Task: estimate the MACE-MPA-0 (machine-learned potential) result for V3C2 (Pnma).
Answer: energy of formation -0.5 eV per atom

Task: estimate the DFT (PBEsol) result for W2CrMoO12 (Imm2).
Answer: energy of formation -1.9 eV per atom

Task: estimate the MACE-MPA-0 (machine-learned potential) result for cubic CuPdAgIn (#216).
Answer: energy of formation -0.2 eV per atom

Q: What does RPBE give for Ba3GeS4 (Pm-3m)?
A: The energy of formation is -1.6 eV per atom.

Q: What does PET-OMat-S (machine-learned potential) give for hexagonal MgCo6Si6 (#191)?
A: The energy of formation is -0.4 eV per atom.

Task: estimate the DFT (PBEsol) result for Ag6AlBi (Pmm2) (remark: doubtful: it includes the strain energy of another functional's geometry).
Answer: energy of formation 0.0 eV per atom

Task: estimate the DFT (PBEsol) result for orthorhombic Fe2CoPt2Ni3 (#25).
Answer: energy of formation -0.1 eV per atom

Q: What does PET-OMAD-S (machine-learned potential) give for trigonal WSnTe4 (#156) (remark: doubtful: it includes the strain energy of another functional's geometry)?
A: The energy of formation is 0.1 eV per atom.